First-principles data

ordered AlAs₀.₅Sb₀.₅ (space group No. 8) was studied in HSE06 hybrid DFT, where its N(E) within ~0.4 eV of EF equals 0.241 states/eV per atom.

Al₂AsB₆P₂Sb₅ (space group No. 8) was studied in DFT (PBEsol), where its N(E) within ~0.4 eV of EF equals 0.153 states/eV per atom.

Within DFT (PBEsol), phosphorus replacing selenium (P_{Se}) in ordered In₀.₅Al₀.₅Se (space group No. 140) (1 in every 16 substituted) is found to have a N(E) within ~0.4 eV of EF of 0.196 states/eV per atom.

Within rev-vdW-DF2, Ag substituting for Mg (next to 9 In and 3 Mg) in Mg4In3 (space group P63/m) (1 in 16) is found to have a N(E) within ~0.4 eV of EF of 0.388 states/eV per atom.

Zinc replacing gallium (Zn_{Ga}) in As₃Ga₃Sc₁₀ (space group No. 189) (1 in every 6 substituted) was studied in DFT-LDA, where its N(E) within ~0.4 eV of EF equals 0.834 states/eV per atom.

ClMo₃S₇Zr (space group No. 1) (small pair separation) was studied in rVV10, where its N(E) within ~0.4 eV of EF equals 0.202 states/eV per atom and its E_int of the pair (< 0 for attraction) equals 0.379 eV.

Within HSE06 hybrid DFT, a neutral yttrium interstitial (Yᵢ) in Au₂GaY₃ (space group No. 123) (24-atom host supercell) is found to have a N(E) within ~0.4 eV of EF of 0.440 states/eV per atom.

Ag4CuIn (space group P4/mmm) was studied in HSE06 hybrid DFT, where its N(E) within ~0.4 eV of EF equals 0.255 states/eV per atom.

Palladium replacing nickel (Pd_{Ni}) (next to 8 Fe and 4 Ni) in Fe₃Ni₃Pt (space group No. 107) (1 in every 15 substituted) was studied in GAM, where its N(E) within ~0.4 eV of EF equals 0.988 states/eV per atom, its spin polarisation in the vicinity of the Fermi level equals -65.91 %, its total spin moment ms of the cell equals 54.11 μ_B and its maximum local spin moment equals 2.969 μ_B.

Within DFT (PBEsol), As₂Ga₇N₃Sb₂ (space group No. 1) is found to have a N(E) within ~0.4 eV of EF of 0.115 states/eV per atom and a mixing enthalpy with respect to R3 Ga₇N₃As₄ and R3 Ga₇N₃Sb₄ of 17.10 meV/atom.

Tantalum replacing titanium (Ta_{Ti}) (next to 2 Al and 10 Ti) in AlTi₈ (space group No. 139) (1 in every 24 substituted) was studied in WC, where its N(E) within ~0.4 eV of EF equals 1.353 states/eV per atom.

Within r²SCAN+SOC, cadmium replacing palladium (Cd_{Pd}) (15-fold site) in CaPd₁₂ (space group No. 191) (2.78% Cd doping) is found to have a N(E) within ~0.4 eV of EF of 1.235 states/eV per atom.

Within r²SCAN+SOC, LaPt₂Zn₂ (space group No. 123) is found to have a N(E) within ~0.4 eV of EF of 0.456 states/eV per atom.

Lead replacing indium (Pb_{In}) in InMg₇ (space group No. 225) (1 in every 8 substituted) was studied in HSEsol, where its N(E) within ~0.4 eV of EF equals 0.358 states/eV per atom.

AsTeY₂ (space group No. 12) was studied in r²SCAN+D3(BJ)-ATM+SOC, where its N(E) within ~0.4 eV of EF equals 0.366 states/eV per atom.

Beryllium replacing aluminum (Be_{Al}) in AlMn (space group No. 221) (1 in every 16 substituted) was studied in DFT (PBEsol), where its N(E) within ~0.4 eV of EF equals 0.923 states/eV per atom, its spin polarisation in the vicinity of the Fermi level equals -74.47 %, its total spin moment ms of the cell equals 30.23 μ_B and its maximum local spin moment equals 2.051 μ_B.